We ran r²SCAN+rVV10//rev-vdW-DF2 on the Langmuir–Hinshelwood step Rh(acac)2* + O* → Rh(acac)* + CH₃C(O)₂CHC(CH₃)O* over Rh(100) (acac: acetylacetonate) (remark: the same calculation in rev-vdW-DF2 missed its lab check; the barrier may be too low, as DFT didn't follow the whole path; DFT didn't follow the whole path) and found that its E_act vs. separately adsorbed reactants is 2.06 eV.